Simulation summary

At the MACE-MPA-0 (machine-learned potential) level, trigonal Ni3RhPt2 (P3m1, trigonal) shows a shear modulus (Hill average) of 67.04 GPa, a Young's modulus (Hill average) of 182.8 GPa, an elastic constant C11 of 369.6 GPa, an elastic constant C12 of 182.9 GPa, an elastic constant C13 of 145.7 GPa and an elastic constant C33 of 327.2 GPa.
At the SevenNet-0 (machine-learned potential) level, hexagonal La3CuPbS7 (P6_3, hexagonal) shows a shear modulus (Hill average) of 16.24 GPa, a Young's modulus (Hill average) of 43.13 GPa, an elastic constant C11 of 75.46 GPa, an elastic constant C12 of 31.68 GPa, an elastic constant C13 of 36.10 GPa and an elastic constant C33 of 39.76 GPa.